1. Li11RhMo6O24 (space group P1, No. 1): HSE06 E_f -2.07 eV atom⁻¹
2. MgBeSi2N4 (space group Pc), interstitial H: r²SCAN net spin moment change of the simulation cell after inserting one hydrogen atom 1 Bohr magnetons
3. Na2CuZnAl3Si2 (space group Imm2, No. 44): r²SCAN B0 53 GPa
4. Cd17Te2 (space group P321, No. 150): r2SCAN+rVV10, with faces that a learned potential relaxed and DFT didn't formation energy of a 5 nm nanoparticle from MLIP-relaxed slabs (no DFT relaxation) 0.047 eV atom⁻¹
5. Si27O52 (space group C2, No. 5): r²SCAN crystal density 2.64 g/cm^3, decomposition energy (negative if stable) 31 meV atom⁻¹, cohesion energy 6.39 eV atom⁻¹
6. (110) PdBi surface (space group Cmc2_1, No. 36): r²SCAN surface energy 0.59 J/m^2
7. CsNdZnTe3 (space group Cmcm, No. 63): r²SCAN B0 19 GPa
8. Ni2SiP (space group Pbca, No. 61): r²SCAN crystal density 5.97 g/cm^3, decomposition energy (negative if stable) 22 meV atom⁻¹, cohesion energy 4.79 eV atom⁻¹, total DOS at the Fermi energy 0.36 per eV per atom
9. (0001) Bi7Te8Se2Cl2 surface (space group R-3m, No. 166): r2SCAN+rVV10 WF 6.20 eV
10. BaSiC3 (space group P6/mmm, No. 191): r²SCAN crystal density 4.10 g/cm^3, decomposition energy (negative if stable) 19 meV atom⁻¹, cohesion energy 6.15 eV atom⁻¹, total DOS at the Fermi energy 0.31 per eV per atom
11. Ca6SnO8 (space group Cmmm, No. 65): HSE06 E_f -2.71 eV atom⁻¹
12. (10-10) La5NiBi3 surface (space group P-62m, No. 189): r²SCAN surface energy 0.68 J/m^2